Simulation summary

Q: What does DFT (r2SCAN) give for cubic rocksalt (B1) GaN doped with germanium on 18.8% of the cation sites, charge-balanced by vacancies on 6.25% of the cation sites (0 GPa, Ga36Ge9N48 quasirandom supercell, single configuration) (remark: not checked against measurements)?
A: The lattice parameter a is 4.210 angstrom.

Task: estimate the DFT (r2SCAN) result for Ag_Si–H_i in diamond cubic elemental silicon (spin magnetic moments of 1 and 2 μB in charge states +1 and 0, respectively) (remark: the spin is unsure; such values missed their lab check).
Answer: reorganization energy in charge state +1, from the optimized geometry of charge state 0 0.04 eV, Huang–Rhys factor S for relaxation in charge state +1 from the geometry of charge state 0 2.9, effective vibrational energy ħΩ of the charge +1 state along the +1/0 configuration coordinate 14 meV, reorganization energy in charge state 0, from the optimized geometry of charge state +1 0.08 eV, Huang–Rhys factor S for relaxation in charge state 0 from the geometry of charge state +1 5.7 and effective vibrational energy ħΩ of the charge 0 state along the +1/0 configuration coordinate 15 meV

Task: estimate the r²SCAN+rVV10 on rev-vdW-DF2 geometries result for an ordered monolayer of the phosphonic acid C12H27O3P (R-PO(OH)2 → RPO3H* + H*, R = dodecyl, H* on a surface anion) on bare monoclinic HfO2(001) (2.53 molecules per nm², 2 per cell) (remark: not checked against measurements; protons moved, so the layer isn't quite the equation's product; includes a rearrangement of the surface).
Answer: reaction energy per molecule relative to the uncoated surface and gas-phase molecules (negative = favorable) -5.11 eV

Task: estimate the DFT (r2SCAN) result for a free-standing 0.91 nm thick (110) film of WSi2 (tungsten silicide) (I4/mmm) (4 monolayers) (remark: this method missed its lab check on elements' work functions).
Answer: Φ 4.32 eV